DFT results

When KLiCeSe3 (P21/m, No. 11) is calculated with r2SCAN+rVV10, the formation energy from the elements is -1.7 eV per atom.
We ran r2SCAN meta-GGA on VMn2Pd6 (Fmmm, No. 69) and found that its formation energy from the elements is -0.4 eV per atom.
We ran r2SCAN meta-GGA on Sr2ScPt3As4 (P-4m2, No. 115) and found that its formation energy from the elements is -1.0 eV per atom.
When RbCmO2 (R-3m) is calculated with r2SCAN meta-GGA, the formation energy from the elements is -2.7 eV per atom.
We ran r2SCAN meta-GGA on CaPd4Ga2 (P42/mnm) and found that its formation energy from the elements is -0.7 eV per atom.
When LaNiRhAs2 (P4/nmm) is calculated with r2SCAN meta-GGA, the formation energy from the elements is -1.0 eV per atom.
When CsK2Mg3H9 (R-3m, No. 166) is calculated with r2SCAN meta-GGA, the formation energy from the elements is -0.3 eV per atom.
When C17H15N5O2 (P1, No. 1) is calculated with r2SCAN+rVV10, the formation energy from the elements is -0.1 eV per atom.
When YZr2Zn2 (Cmcm) is calculated with r2SCAN meta-GGA, the formation energy from the elements is -0.2 eV per atom.
When Au5Si2Bi2 (P-1, No. 2) is calculated with r2SCAN meta-GGA, the formation energy from the elements is 0.1 eV per atom.
We ran r2SCAN meta-GGA on RbPaPuO6 (Imma) and found that its formation energy from the elements is -3.0 eV per atom.
When Pt2Cu3Zn6 (P1, No. 1) is calculated with r2SCAN meta-GGA, the formation energy from the elements is -0.3 eV per atom.
When Sr2CuTe2F2 (P-4m2, No. 115) is calculated with r2SCAN meta-GGA, the formation energy from the elements is -2.4 eV per atom.
We ran r2SCAN meta-GGA on Mn2PdTe4 (C2/m, No. 12) and found that its formation energy from the elements is -0.4 eV per atom.
We ran r2SCAN+rVV10 on SrGe5Br12 (C2/m, No. 12) and found that its formation energy from the elements is -0.8 eV per atom.
When ScCoIrAl (F-43m, No. 216) is calculated with r2SCAN meta-GGA, the formation energy from the elements is -0.8 eV per atom.
When C14H13BN6ORuS (P-1, No. 2) is calculated with r2SCAN+rVV10, the formation energy from the elements is -0.1 eV per atom.
We ran r2SCAN+rVV10 on C17H11NO (P-1, No. 2) and found that its formation energy from the elements is 0.0 eV per atom.
We ran r2SCAN meta-GGA on Cu2RhSe2S (C2/m, No. 12) and found that its formation energy from the elements is -0.3 eV per atom.
We ran r2SCAN meta-GGA on NbRh6Ir2 (C2/m, No. 12) and found that its formation energy from the elements is -0.2 eV per atom.
When Sr4Zn2AlSi5 (P-6m2, No. 187) is calculated with r2SCAN meta-GGA, the formation energy from the elements is -0.5 eV per atom.
We ran r2SCAN+rVV10 on C14H17BrN2 (P21) and found that its formation energy from the elements is -0.1 eV per atom.
When LaCu2Sb2O4Te2 (I4/mmm, No. 139) is calculated with r2SCAN+rVV10, the formation energy from the elements is -1.4 eV per atom.
We ran r2SCAN meta-GGA on Cu3Au4Zn2 (C2/m, No. 12) and found that its formation energy from the elements is -0.1 eV per atom.
We ran r2SCAN meta-GGA on BaPd4As6 (C2/c, No. 15) and found that its formation energy from the elements is -0.6 eV per atom.
When Nb12IrAl3 (Pmmm, No. 47) is calculated with r2SCAN meta-GGA, the formation energy from the elements is -0.3 eV per atom.
When Na2Cd2F7 (Cmmm, No. 65) is calculated with r2SCAN meta-GGA, the formation energy from the elements is -2.4 eV per atom.
We ran r2SCAN meta-GGA on Sc2GeAs (R-3m, No. 166) and found that its formation energy from the elements is -1.1 eV per atom.
We ran r2SCAN meta-GGA on Sc4FeGe8 (Pmm2, No. 25) and found that its formation energy from the elements is -0.5 eV per atom.
We ran r2SCAN meta-GGA on HfNb2Zn (P4/mmm) and found that its formation energy from the elements is 0.0 eV per atom.
We ran r2SCAN meta-GGA on LaGa6Al (P4/mmm) and found that its formation energy from the elements is -0.3 eV per atom.
When ScPdAgAl (F-43m) is calculated with r2SCAN meta-GGA, the formation energy from the elements is -0.6 eV per atom.